## FeCo3Zn4 (P4/mmm, tetragonal)
r2SCAN results
density of states within about 0.2 eV of the Fermi level: 0.413 states/eV per atom
spin polarisation near the Fermi level: -19.15 %
largest spin moment on one atom: 2.726 μB

## 6H-Ba3SrTa2O9, +2.4% isotropic strain within the (0001) plane
r2SCAN results
electron effective mass: 1.10 m_e

## K4Au2PBi (Amm2, orthorhombic), +2% uniaxial deformation along [100]
PBEsol results
energy relative to the unstrained cell: 0.351 meV/atom
uniaxial stress, positive in tension: 0.198 GPa

## C5H5ClIAs (P21/m, monoclinic), P = 1 GPa
DD-RSH-CAM results
calculated smallest direct gap: 4.168 eV

## MgBeZn2Se4 (I-42m, tetragonal)
PBEsol results
electron effective mass: 0.15 m_e

## InBi (P4/nmm, tetragonal), +1% uniaxial deformation along [110]
r2SCAN results
mean transverse strain: -0.444 %

## La2Pt3Ag3 (Amm2, orthorhombic), cell parameters taken from La2Pt3Hg3
LDA results
density of states within about 0.2 eV of the Fermi level: 0.503 states/eV per atom

## NbSTe (Cm, monoclinic)
r²SCAN+rVV10 results
volume: 23.8 Å³/atom

## NiNb2O6 (P-421m, tetragonal)
N12 results
magnetic moment: 0.22 μB/atom

## Ag2HgSnSTe3 (Cm), +1.6% biaxial strain in the (010) plane
PBEsol0 results
calculated band gap: 0.99 eV

## MnAgCuAl (F-43m, cubic)
HSE06 results
calculated band gap: 0.00 eV

## Pd4CuAgSn2 (P4/nmm, tetragonal), P = 16 GPa
TM results
density of states within about 0.4 eV of the Fermi level: 0.371 states/eV per atom

## HfS2 (Fd-3m, cubic)
r²SCAN+D3(BJ) results
volume: 22.4 Å³/atom

## Ta2IrGe2 (P4/mbm, tetragonal)
PBEsol results
density of states within about 0.2 eV of the Fermi level: 0.799 states/eV per atom

## RuCu3Al6 (P3m1, trigonal), strained +3.6% in shear between [1-100] and [0001]
PET-MAD-S 1.6 (machine-learned potential) results
energy relative to the unstrained cell: 4.309 meV/atom
shear stress: 2.517 GPa

## GaAl3P2Sb2 (Amm2), -1% uniaxial strain along [001]
HSE06 results
calculated band gap: 1.13 eV

## CuV2O6 (P-1), +2% uniaxial strain along [001], other dimensions held
r2SCAN results
remark: doubtful
hole mass (harmonic mean over directions): 3.641 m_e

## RbK4CuSb2 (R-3m, rhombohedral)
r2SCAN results
hole mass (harmonic mean over directions): 0.934 m_e
shear modulus (Hill average): 5.30 GPa
Young's modulus (Hill average): 14.42 GPa
elastic constant C11: 33.61 GPa
elastic constant C12: 12.05 GPa

## Ca2Pt2In (C2/c, monoclinic), (100) biaxial strain, ε_∥ = +1.5%, ε_⊥ = 0
r²SCAN+SOC results
density of states within about 0.2 eV of the Fermi level: 0.347 states/eV per atom

## Sr2PtAuGa12 (I4/mmm, tetragonal), +2% isotropic strain within the (100) plane
r2SCAN results
density of states within about 0.4 eV of the Fermi level: 0.273 states/eV per atom
energy relative to the unstrained cell: 5.588 meV/atom
mean in-plane stress, positive in tension: 2.240 GPa

## Ti3Te (Pm-3n, cubic)
r²SCAN+SOC results
volume: 17.4 Å³/atom

## BaScCuSe3 (Cmcm, orthorhombic), -3% uniaxial deformation along [100]
PBEsol results
hole mass (harmonic mean over directions): 0.368 m_e
energy relative to the unstrained cell: 6.612 meV/atom
uniaxial stress, positive in tension: -3.009 GPa

## TiCo2NiSi5 (P3m1, trigonal)
PBEsol results
reflectance at 589 nm: 48.47 %
refractive index at 589 nm: 4.226
extinction coefficient at 589 nm: 2.343
refractive index at 193 nm: 1.665
extinction coefficient at 193 nm: 2.748

## SrMg2Bi2O8 (R-3, rhombohedral)
mBJ results
electron effective mass: 0.57 m_e